Computed values

WTa in Pmm2, No. 25 by DFT-LDA → calculated band gap 0.0 eV
ramsdellite TiO2 in Pnma, No. 62, -1.2% (100) biaxial strain by HSE → calculated band gap 4.2 eV; vs expt.: unstrained TiO2 (phase not stated): band gap 3.0 eV (298 K)